DFT results

formula & space group & case & functional & remark & phonon frequency (below which 50% of the heat is carried) [THz] & phonon mean free path (below which 50% of the heat is carried) [nm] \\
\hline
zinc-blende boron nitride & - & Co substituting for B, charge state -1, 3 unpaired electrons, free-carrier scattering neglected, defect concentration 1 × 10²⁰ cm⁻³, T = 300 K, RTA & HSE06 (partly with r2SCAN force constants) + T-matrix and Boltzmann transport & the same calculation in r2SCAN missed its lab check on dopants that give free carriers; the defect's scattering is probably a little low; leaves out scattering by the defect's spin or reorientation & 10 & 110 \\
cubic boron arsenide & - & Si substituting for B, q = +1, defect density 1×10²⁰ cm⁻³, RTA at 300 K, without phonon-carrier scattering & PBEsol (partly with r2SCAN force constants) + T-matrix and Boltzmann transport & the same calculation in r2SCAN missed its lab check on dopants that give free carriers & 4.3 & 370 \\
4H-SiC & P63mc & interstitial P, 4H polytype, charge +1, no free-carrier scattering, 1e20 defects/cm³, 300 K, relaxation-time approximation & PBEsol (partly with r2SCAN force constants) + T-matrix and Boltzmann transport & the same calculation in r2SCAN missed its lab check on dopants that give free carriers; the defect's scattering is probably a little low; from a small supercell, whose images affect the defect strongly & 2.3 & 1800 \\
wurtzite aluminum nitride & P63mc, no. 186 & H substituting for N, neutral, off-site H, vacancy–interstitial-like, defect concentration 1×10²⁰ cm⁻³, 300 K, RTA & PBEsol (partly with r2SCAN force constants) + T-matrix and Boltzmann transport & the same calculation in r2SCAN missed its lab check & 3.3 & 210 \\
indium gallium zinc oxide & R3m, no. 160 & Be substituting for Zn, RTA, T = 300 K, defect concentration 1×10²⁰ cm⁻³, charge state 0, ordered model & PBEsol (partly with r2SCAN force constants) + T-matrix and Boltzmann transport & the same calculation in r2SCAN missed its lab check; the real, disordered material conducts heat much less well & 1.6 & 220 \\
zinc-blende Ge0.5Si0.5 & - & Hf substituting for Ge, 300 K, relaxation time approx., ordered approximant, 1e20 defects/cc, charge state 0, Hf in its relaxed off-site position & r2SCAN + T-matrix and Boltzmann transport & this method missed its lab check; the real, disordered material conducts heat much less well & 1.7 & 92 \\
hexagonal gallium nitride & - & Mg substituting for Ga, q = -1, defect density 1×10²⁰ cm⁻³, RTA at 300 K, without phonon-carrier scattering & PBEsol (partly with r2SCAN force constants) + T-matrix and Boltzmann transport & the same calculation in r2SCAN missed its lab check on dopants that give free carriers; the defect's scattering is probably a little low & 2.5 & 600 \\
monoclinic gallium oxide & - & Fe substituting for Ga, octahedral Ga site, neutral, 5 unpaired electrons, 1e20 defects/cm³, 300 K, relaxation-time approximation & r2SCAN + T-matrix and Boltzmann transport & this method missed its lab check; leaves out scattering by the defect's spin or reorientation; the change in the bonds probably reaches beyond the atoms calculated & 2.3 & 77 \\